First-principles data

- C5 Pb1 Si5 Sn1 (No. 8), using the GeSi5C5Sn cell parameters: PBEsol mean distance to the closest neighbouring atom 1.943 Å, mean distance d_avg of the 4 nearest atoms from the Pb site 2.412 Å
- LaScTa2O8 (Cm), +2% biaxial strain in the (001) plane, other dimensions held: PBEsol mean distance to the closest neighbouring atom 1.994 Å, shortest La–neighbor distance in the first coordination shell 2.383 Å, longest center-to-vertex distance in the La coordination polyhedron 2.685 Å